| Compound | System | Functional | Remark | Result |
|---|---|---|---|---|
| amorphous phase of In-Ga-Zn-O with 5:1:3 cation stoichiometry | O atom (bonded to 3 In and 1 Zn; 2.51 Å from the defect) at an O vacancy holding one H (charge +1; as H on metal; the missing O was bonded to 3 In and 1 Zn; nearest metals Zn at 1.9 Å, In at 2.1 Å, In at 2.2 Å, In at 2.8 Å and Zn at 3.0 Å) | r²SCAN | not checked against measurements; a learned potential made the glass; without the cell's charged background, about 0.2 eV higher per unit of positive charge; with the core hole its sign may differ | initial-state ΔBE(O 1s) vs. the O mean in the defect-free film 0.60 eV; change in the atom's initial-state O 1s binding energy on introducing the defect 0.13 eV |
| amorphous phase of In-Ga-Zn-O with 3:2:1 cation stoichiometry | In atom (bonded to 6 O; 3.39 Å from the defect) at an O vacancy (charge +2; the missing O was bonded to 1 In and 2 Ga; nearest metals In at 2.3 Å, Ga at 2.3 Å, Ga at 2.4 Å, In at 2.9 Å and In at 3.4 Å) | LAK on r²SCAN geometries | such values missed their lab check, which had only other elements; a learned potential made the glass; includes a lasting rearrangement of the glass | C_Q (e²qQ/h) of ¹¹⁵In -80 MHz |
| reaction MoCp2Cl2* → MoCp2Cl* + Cl* on Mo(110) precovered with 9.1 NH per nm² | cell cross-section 1.75 nm^2 | r²SCAN+rVV10//rev-vdW-DF2 | the same calculation in rev-vdW-DF2 missed its lab check on clean surfaces' barriers; the layer rearranges into a higher form than its reference, and a lower one may exist; an adsorbed state may be short-lived; the layer has a lower arrangement that the search missed | E<sub>a</sub> from the adsorbed reactant 0.03 eV |
| single Al atom adsorbed on the Ag(111) surface at a biaxial tensile strain of 1.5% | - | transition-state theory on r²SCAN+rVV10 | not checked against measurements; the prefactor is assumed, and may be tenfold off | rate per path of the adatom exchange mechanism with a surface-layer atom at 25 °C 110 s⁻¹; rate per path of the adatom exchange mechanism with a surface-layer atom at 100 °C 13000 s⁻¹; rate per path of the adatom exchange mechanism with a surface-layer atom at 250 °C 3.2e+06 s⁻¹; rate per path of the adatom exchange mechanism with a surface-layer atom at 400 °C 6.6e+07 s⁻¹ |
| the reaction Rh(CH2CHCH2)(CO)2* → Rh(CH2CHCH2)(CO)* + CO* on Rh(211) precovered with 1.9 CH2CHCH2 per nm² | 1.07 nm² cell | rev-vdW-DF2 | the layer rearranges into a higher form than its reference, and a lower one may exist | breaking Rh-C bond distance at the TS 2.52 Å; absolute value of the transition-state imaginary frequency, frozen slab 244 cm^-1; net atomic Bader charges summed over the adsorbate in the transition state -0.53 e; zero-point vibrational energy correction to the forward reaction barrier -0.03 eV |
| amorphous In-Ga-O with In:Ga = 1:1 | O atom (bonded to 2 In and 1 Ga; 3.61 Å from the defect) at interstitial H (charge +1; as a hydroxyl; nearest metals Ga at 2.4 Å, Ga at 2.4 Å, In at 2.8 Å, In at 2.9 Å and Ga at 3.0 Å) | LAK on r²SCAN geometries | such values missed their lab check; a learned potential made the glass; includes a lasting rearrangement of the glass | C_Q (e²qQ/h) of ¹⁷O 5.92 MHz |
| Hf-segregated Ru(0001)/α-quartz SiO<sub>2</sub>(0001) coincidence interface, O-terminated | 1 solute per 0.82 nm², 13:4 surface unit cell match, twist angle 13.9°, SiO<sub>2</sub> strain -0.9% and -0.9% | RPBE | not checked against measurements; an idealized interface, with no sites tried inside the SiO2 | minimum segregation energy over all sites, relative to a substitutional site in bulk Ru (negative if bound) -3.44 eV |
| c-indium sesquioxide | Ru substituting for In, 6-fold O-coordinated In site, mean distance 2.18 Å, total magnetic moment 2 μB for q = +1 and 1 μB for q = 0 | DD-r²SCAN | the carrier changes its orbital on the way; a real capture probably passes through an excited state; the host also self-traps holes; from an extrapolated curve; such barriers missed their lab check, and real ones can be far lower | classical hole-capture energy barrier from the crossing of the configuration-coordinate curves, initial charge 0 1.50 eV |